DFT results

Q: What does r²SCAN+rVV10 give for the (100) surface of C40H26K2O8 [C2/c] (ending in half a plane of KH over O, from the bulk band edges)?
A: The conduction band minimum below the vacuum level is 1.69 eV.

Q: What does DFT-HSE06 give for the (0001) surface of Ba2Mg(BO3)2 [R-3m] (ending in Ba over BO3, from the bulk band edges)?
A: The conduction band minimum below the vacuum level is -2.21 eV.

Q: What does r²SCAN+rVV10 give for a (100)-oriented surface of Mn3Sb4(N2H4)2(OH)2S8 [#2] (top layer SbH2S, then H, from the bulk band edges)?
A: The conduction band minimum below the vacuum level is 3.29 eV.

Task: estimate the DFT-r2SCAN result for a (102)-oriented surface of Te2O5 [#4] (top layer O (out of TeO), then Te (out of TeO), O (out of 3 O), O (out of TeO), Te (out of TeO), 2 O (out of 3 O), O (out of TeO), Te (out of TeO) and 3 O, from the bulk band edges).
Answer: conduction band minimum below the vacuum level 5.30 eV

Task: estimate the DFT-HSE06 result for a (100)-oriented surface of SiSe2 [#14] (top layer Se, then Se and Si, from the bulk band edges).
Answer: conduction band minimum below the vacuum level 3.31 eV

Q: What does DFT-HSE06 give for a (001)-oriented surface of tetragonal CdP2 (top layer Cd, then P, from the bulk band edges)?
A: The conduction band minimum below the vacuum level is 2.87 eV.

Task: estimate the DFT-r2SCAN result for the (310) surface of BaC4O4 [I4/mcm] (ending in O (out of CO2) over half a plane of Ba, CO (out of CO2) and C, from the bulk band edges).
Answer: conduction band minimum below the vacuum level 2.11 eV

Task: estimate the DFT-HSE06 result for the (110) surface of BaCaGa4O8 [Imm2] (ending in half a plane of Ba over GaO, from the bulk band edges).
Answer: conduction band minimum below the vacuum level 2.52 eV

Task: estimate the DFT-r2SCAN result for a (001)-oriented surface of BeSnAsP [#24] (top layer half a layer of As, then BeSn, from the bulk band edges).
Answer: conduction band minimum below the vacuum level 4.26 eV

Q: What does DFT-HSE06 give for a (111)-oriented surface of half-Heusler TiNiSn (top layer Sn, then Ni, from the bulk band edges)?
A: The conduction band minimum below the vacuum level is 3.74 eV.

Task: estimate the r²SCAN+U+rVV10 result for the (20-1) surface of Fe3(PO4)2·8H2O [C2/m] (ending in 2 H over 2 O, 2 H, 2 O and P, from the bulk band edges).
Answer: conduction band minimum below the vacuum level 1.30 eV

Q: What does DFT-r2SCAN give for a (100)-oriented surface of SrZnPF [#129] (top layer SrZnPF, then SrZnPF, from the bulk band edges)?
A: The conduction band minimum below the vacuum level is 2.65 eV.

Task: estimate the DFT-HSE06 result for a (010)-oriented surface of low-temperature orthorhombic La2NiO4 (top layer O, then La, from the bulk band edges).
Answer: conduction band minimum below the vacuum level 0.55 eV

Q: What does DFT-HSE06 give for a (010)-oriented surface of BiMgO(AsO4) [#2] (top layer O, then As, from the bulk band edges)?
A: The conduction band minimum below the vacuum level is 3.73 eV.

Task: estimate the r²SCAN+U+rVV10 result for the (20-1) surface of MnC2O4·2H2O [C2/c] (ending in MnC2O4 over 2 H, from the bulk band edges).
Answer: conduction band minimum below the vacuum level 3.05 eV

Q: What does DFT-HSE06 give for a (010)-oriented surface of KOH·4H2O [#14] (top layer H, then H and O, from the bulk band edges)?
A: The conduction band minimum below the vacuum level is 0.17 eV.